Calculated properties

We ran r2SCAN on HSE06 geometries on Cl on O's site next to a vacancy of O in monoclinic ZrO2 (P21/c) (charge +2, spin 1/2, on the O site with 3 Zr at a mean 2.09 Å and the O site with 3 Zr at a mean 2.09 Å, about C1 symmetry) and found that its total spin population on the Cl atoms is 0.07 electrons, its total spin population on the O atoms is 0.27 electrons and its total spin population on the Zr atoms is 0.66 electrons.